Simulation summary

Within r2SCAN+rVV10, Si(OEt)4 adsorbed on chlorinated rutile TiO2(110), with 2.6 terminal Cl and 2.6 bridging Cl per nm² (undissociated, 0.87 molecules/nm²) is found to have a shortest bond from adsorbate H to surface Ti of 2.50 Å, a largest change in Si-O bond length on adsorption of 0.044 Å and a largest change in C-O bond length on adsorption of 0.020 Å.
C$_2$H$_6$/Ti(0001), clean surface (undissociated, 0.84 molecules/nm²) was studied in r2SCAN+rVV10 (remark: the slab's magnetism is unchecked; the slab's magnetism is probably much exaggerated), where its shortest bond from adsorbate H to surface Ti equals 2.53 Å, its largest change in C-H bond length on adsorption equals 0.012 Å and its largest change in C-C bond length on adsorption equals -0.003 Å.